Rh2Ni3 (Immm), (001) surface, 6.4 Å film by HSE12s (remark: doubtful: it includes the strain energy of another functional's geometry) → surface energy 1.30 J m-2